Calculated properties

r2SCAN+U gives SrNiCr2O8 (R-3) a depth of the opposite-spin VBM below the overall VBM of 0.39 eV and a conduction band edge splitting ΔEc between spin channels of 0.02 eV.
r2SCAN+U gives the radium plutonium tin oxide Ra2PuSnO6 (#225) a depth of the opposite-spin VBM below the overall VBM of 1.04 eV and a conduction band edge splitting ΔEc between spin channels of 1.14 eV.
r2SCAN+U predicts that CsLiUBr6 (P-31c) has a depth of the opposite-spin VBM below the overall VBM of 0.83 eV and a conduction band edge splitting ΔEc between spin channels of 1.01 eV.
r2SCAN meta-GGA predicts that the sodium chromium plutonium selenide Na3CrPu2Se6 (#12) has a depth of the opposite-spin VBM below the overall VBM of 1.26 eV and a conduction band edge splitting ΔEc between spin channels of 1.22 eV.